First-principles data

Compound	Space group	System	Theory	Remark	Principal component of A(¹⁷⁷Hf) with the smallest absolute value [MHz]	Hafnium-177 hyperfine interaction tensor eigenvalue with the middle absolute value [MHz]	Principal component of A(¹⁷⁷Hf) with the largest absolute value [MHz]
monoclinic HfO2	P21/c	Mg on Hf's site next to Y on Hf's site, charge 0, spin 1/2, about C1 symmetry, nucleus: Hf with 7 O at 2.09 to 2.26 Å, 3.1 Å from the atom with the most spin	HSE06	the isotropic part lacks core polarization	-6.35	-7.16	-7.47